When gaseous SnH2F (name: fluorodihydridotin) is calculated with binary-encounter-Bethe (BEB) theory on G0W0 levels//ωB97X-D3(BJ) (remark: not checked against measurements), the total electron-impact ionization cross section at 70 eV is 5.79 Å², the total electron-impact ionization cross section at 100 eV is 5.63 Å², the total electron-impact ionization cross section at 200 eV is 4.51 Å², the total electron-impact ionization cross section at 500 eV is 2.68 Å² and the total electron-impact ionization cross section at 1000 eV is 1.63 Å².
We ran binary-encounter-Bethe (BEB) theory on G0W0 levels//ωB97X-D3(BJ) on gaseous MnF (name: manganese monofluoride) (remark: not checked against measurements) and found that its total electron-impact ionization cross section at 70 eV is 5.02 Å², its total electron-impact ionization cross section at 100 eV is 5.14 Å², its total electron-impact ionization cross section at 200 eV is 4.57 Å², its total electron-impact ionization cross section at 500 eV is 3.03 Å² and its total electron-impact ionization cross section at 1000 eV is 1.94 Å².